Computed values

gaseous WBr6, name: tungsten hexabromide by ωB97M-V//ωB97X-D3(BJ) (remark: not checked against measurements) -> adiabatic electron affinity 4.57 eV
gaseous AlMe2(PH3), name: dimethyl(phosphine)aluminium by CCSD(T)//ωB97X-D3(BJ) (remark: not checked against measurements) -> EA_ad (anion is a loosely bound fragment complex) 0.72 eV, vertical electron detachment energy of the weakly bound anionic fragment complex 1.33 eV
gaseous Fe(CO)3(NCMe), name: (acetonitrile)tricarbonyliron by r2SCAN-D4//ωB97X-D3(BJ) (remark: not checked against measurements; the ion may have a lower form) -> AEA (anion rearranges) 2.03 eV
gaseous W(CO)2, name: dicarbonyltungsten by B2GP-PLYP-D3(BJ)//ωB97X-D3(BJ) (remark: this method's mean absolute error is over its lab check's limit) -> adiabatic electron affinity 1.63 eV
gaseous GaCl2(NiPr2), name: dichloro(diisopropylamido)gallium by B2GP-PLYP-D3(BJ)//ωB97X-D3(BJ) (remark: not checked against measurements) -> adiabatic electron affinity 1.07 eV, VDE (anion) 2.19 eV
gaseous Te(NiPr2), name: (diisopropylamido)tellurium by ωB97M-V//ωB97X-D3(BJ) (remark: not checked against measurements) -> adiabatic electron affinity 1.52 eV
gaseous Fe(NO)2, name: dinitrosyliron by r2SCAN-D4//ωB97X-D3(BJ) (remark: not checked against measurements) -> adiabatic electron affinity 1.72 eV, VDE (anion) 1.77 eV
gaseous RhO, name: rhodium monoxide by r2SCAN-D4//ωB97X-D3(BJ) -> adiabatic electron affinity 1.53 eV